Computed values

As dangling-bond defect (two As–Ga back bonds, one As–Al) in the interfacial region of Al2O3 on As-terminated GaAs(001), 1.0 Å into the GaAs from interface 2, the lower As-terminated (001) face of GaAs against Al2O3, total charge 0, reaction: As-H + H′2 → As-H′ + HH′ by r2SCAN+rVV10 (remark: one path at one site in one model; not checked against measurements) -> energy of the initial state relative to the neutral passivated site alone and H2 in the gas 0.21 eV, energy of the transition state relative to the neutral passivated site alone and H2 in the gas 1.78 eV, energy of the final state relative to the neutral passivated site alone and H2 in the gas 0.04 eV
interfacial Ge dangling bond (Si₂Ge back-bonds) at SiO2 on unstrained Si0.25Ge0.75(001), 0.9 Å into the Si0.25Ge0.75 from interface 1, total charge 0, reaction: Ge-H + H′2 → Ge-H′ + HH′ by DFT-HSE06 (remark: one path at one site in one model; this method missed its lab check) -> energy of the initial state relative to the neutral passivated site alone and H2 in the gas 0.05 eV, energy of the transition state relative to the neutral passivated site alone and H2 in the gas 3.07 eV
Si• with Ge, O and Si back bonds near the interface of HfO2/SiO2 on Si0.5Ge0.5(001) coherently strained to Si, 0.4 Å into the Si0.5Ge0.5 from interface 4, the lower (001) face of Si0.5Ge0.5 against SiO2, total charge 0, reaction: Si-H + H′2 → Si-H′ + HH′ by HISS (remark: one path at one site in one model; the same calculation in HSE06 missed its lab check) -> energy of the initial state relative to the neutral passivated site alone and H2 in the gas -0.14 eV, energy of the transition state relative to the neutral passivated site alone and H2 in the gas 2.33 eV
a Si dangling bond (backed by two Si and one O) near the interface of HfO2 on Si(001), 0.4 Å into the Si from interface 1, the upper (001) face of Si against HfO2, total charge 0, reaction: Si-H + H′2 → Si-H′ + HH′ by HISS (remark: one path at one site in one model; the same calculation in HSE06 missed its lab check) -> energy of the initial state relative to the neutral passivated site alone and H2 in the gas 0.22 eV, energy of the transition state relative to the neutral passivated site alone and H2 in the gas 2.46 eV